- perovskite SrSnO3, (111) film at +2% biaxial strain, space group P21/c, pseudocubic axes a ≤ b ≤ c: PBEsol on r²SCAN+rVV10 geometries (remark: not checked against measurements) mean Born effective charge Z*_aa of Sr 2.53 e, avg. Sr Born effective charge (BEC, bb component) 2.53 e, mean Sr Born charge Z* parallel to the c axis 2.50 e, mean Born effective charge Z*_aa of Sn 4.30 e, avg. Sn Born effective charge (BEC, bb component) 4.30 e, mean Sn Born charge Z* parallel to the c axis 4.32 e